Calculated properties

clean diamond(001)-2×1, neutral Al atom on C's site, surface cell area 1.01 nm² by r2SCAN+rVV10 (remark: a structure isn't fully relaxed; includes a rearrangement of the surface; the dopant has lost some of that site's bonds) -> average Al–host bond length for Al in the second atomic layer 2.01 Å